Simulation summary

Task: estimate the VASP (PBE-D3) result for chabazite-type SiO<sub>2</sub> at 2 bar and 270 K (20% Xe in Kr, desorption at 0.02 bar).
Answer: working capacity 0.558 mmol/g and share released 24.4 %